Computed values

As on Ga's site near the interface of Al2O3 on In0.5Ga0.5As(110), 5.0 Å into the In0.5Ga0.5As from interface 2, the lower (110) face of In0.5Ga0.5As against Al2O3, at a site bonded to 4 As by hybrid DFT (HSE06) (remark: one site in one model; this method missed its lab check) => transition level above valence band of amorphous Al2O3 (+1/0) 3.74 eV, transition level below conduction band of amorphous Al2O3 (+1/0) 1.70 eV
interstitial O atom in the vicinity of the a-Al₂O₃/a-SiO₂ interface, at a depth of 0.1 Å in amorphous SiO₂ from interface 2, bonded to 1 Al + 1 O for q = +1 and to 3 Al for q = -2 by hybrid DFT (HSE06) (remark: one site in one model; this method missed its lab check) => transition level above valence band of amorphous Al2O3 (0/-2) 1.58 eV, transition level below conduction band of amorphous Al2O3 (0/-2) 3.85 eV, transition level above valence band of amorphous SiO2 (0/-2) 2.07 eV, transition level below conduction band of amorphous SiO2 (0/-2) 5.41 eV
Si on C's site near the interface of Al2O3 on 4H-SiC(0001), 3.2 Å into the 4H-SiC from interface 2, the C face, (000-1), of 4H-SiC against Al2O3, at a site bonded to 4 Si by hybrid DFT (HSE06) (remark: one site in one model; a metastable level; this method missed its lab check) => transition level above valence band of amorphous Al2O3 (-1/-2) 4.36 eV, transition level below conduction band of amorphous Al2O3 (-1/-2) 1.08 eV